At the rev-vdW-DF2 level, an ordered monolayer of the carboxylic acid C9H18O2 (R-COOH → RCOO* + H*, R = octyl, H* on a surface anion) on clean β-Ga₂O₃ (010) surface (2.91 × 10¹⁴ molecules/cm², 2 per cell) shows a count of tail torsion angles in the gauche state of 0 per cell, an average number of bonds to the surface of 2 per molecule and a mean d(O_mol–Ga_surf) of 2.02 angstrom.